Calculated properties

According to r2SCAN meta-GGA, BaSr4O5 (space group R-3m) (temperature: 300) has a κL along the highest-κ direction at 300 K (r2SCAN, BTE) of 4.90 W/(m K), an average LTC at 300 K excluding isotope scattering, from r2SCAN Boltzmann transport calculations of 4.67 W/(m K), a four-phonon contribution to the total scattering rate of heat-carrying phonons at 300 K (BTE, r2SCAN) of 10.8 %, a phonon mean free path at 50% cumulative lattice thermal conductivity at 300 K (BTE, r2SCAN) of 21.6 nm, a κL along a at 300 K (BTE, r2SCAN) of 4.90 W/(m K) and a lattice thermal conductivity along the b axis at 300 K (BTE, r2SCAN) of 4.90 W/(m K). According to Boltzmann equation in r2SCAN+rVV10, with Be's mass set to 24.3, BeSnSb2 (space group I-42d) (temperature: 300, mass of: Be, mass: 24.3) has an average lattice thermal conductivity at 300 K (BTE, r2SCAN) with the atomic mass of one element changed of 18.39 W/(m K), a largest principal value of the r2SCAN BTE lattice thermal conductivity tensor at 300 K with the mass of one element artificially altered of 19.12 W/(m K), a lattice thermal conductivity along the least conductive direction at 300 K (BTE, r2SCAN, one element's atomic mass modified) of 16.94 W/(m K), a ratio of κph along the most conductive direction to that along the least conductive at 300 K with one element assigned a different mass (Boltzmann transport, r²SCAN meta-GGA) of 1.13, a κ_lat (avg., isotopically pure, 300 K, r2SCAN-BTE, mass of one element modified) of 18.96 W/(m K) and a mean phonon Γ/ω at 300 K (r2SCAN BTE, atomic mass of one species altered) of 0.43 %. At the HSE06 hybrid DFT level, Cu2CdSiSe3S (space group Cm) shows a volume of 22 Å^3/atom. According to r2SCAN meta-GGA, sodium metathioborate (space group R-3c) has a calculated energy band gap of 2.8 eV. According to r2SCAN+rVV10, BaPd2Bi (space group Pmmn) has a calculated energy band gap of 0.0 eV. At the DFT (PBEsol) level, Ir2NbAl (space group Fm-3m) shows a density of 13.92 g cm⁻³, an energy above the convex hull of competing phases of 298 meV per atom and a total DOS at the Fermi energy of 1.58 per eV per atom. According to a fit to the RPA's screening (on r2SCAN's bands), Tm3Sc2Al3O12 garnet has a screening parameter μ of 1.42 Å⁻¹. At the r2SCAN meta-GGA level, C4A3 (space group I-43m) shows a fraction of the positive contribution to thermal expansion canceled by modes with negative Grüneisen parameters at 300 K (r2SCAN) of 63 %, a mean linear thermal expansion coefficient at 300 K within the full quasi-harmonic approximation (r2SCAN) of 1.5 ppm/°C and an absolute deviation from 5 × 10⁻⁶/K of the average CLTE between 300 and 1000 K, calculated with r²SCAN of 1.95 ppm/°C. At the AMSET without the carriers' screening of phonons (r2SCAN's bands fitted to HSE06's, with spin-orbit coupling) level, bismuth triselenide (space group Pnma) shows a relative contribution of polar optical phonons to hole scattering in the pure crystal at 600 K of 91 %, a thermoelectric power factor (PF) anisotropy ratio, best/worst axis, with hole doping optimized for the best axis (AMSET, T = 600 K) of 3.4, a p-type PF_max (AMSET, best axis, 600 K) of 12.6 μW/(cm K²), a p-type conductivity at p = 10¹⁹ cm⁻³ and 600 K (AMSET) of 6 S/cm and an AMSET carrier mobility at a p-type doping level of 10¹⁹ cm⁻³ and T = 600 K of 3 cm²/Vs. At the HSE06, with r2SCAN's spin-orbit correction level, AgMgGaTe3 (space group Cc) (wavelength: 213, thickness: 1200, diameter: 40, bias: 3, gap: HSE06, bands: semilocal) shows a calculated photodiode Eg of 1.43 eV. At the AMSET without the carriers' screening of phonons (r2SCAN's bands fitted to HSE06's, with spin-orbit coupling) level, HgZn2Te3 (space group Imm2) (temperature: 600, bands: hse06, carriers: holes, doping: 19) shows a thermoelectric power from AMSET for 10¹⁹ holes/cm³ at 600 K of 356 μV/K, an AMSET-calculated p-type power factor maximized over carrier concentration at 600 K of 12.0 μW/(cm K²), a p-type PF_max (AMSET, best axis, 600 K) of 13.8 μW/(cm K²), a thermoelectric power factor (PF) anisotropy ratio, best/worst axis, with hole doping optimized for the best axis (AMSET, T = 600 K) of 1.3 and a ZT_max (p-type, T = 600 K, κph assumed) of 0.48. At the HSE06 hybrid DFT level, Rb2BaPt2(CN)8 (space group P4/mmm) shows a calculated min. direct gap of 2.80 eV.